Simulation summary

At the r2SCAN+rVV10 level, polar orthorhombic (Pca21) HfO2 with Sr on 6.25% of the cation sites and compensating vacancies on 3.12% of the O sites, with the dopants filling adjacent cation planes in turn, normal to the polar phase's b axis (stress-free, Hf30Sr2O62 cell, uniform polarization reversal through the tetragonal structure) (remark: the tetragonal structure is no minimum here, so the path may pass by others) shows a mean distance moved by the anions relative to the cations of 0.484 Å and an effective charge of an anion over its travel of -1.95 e.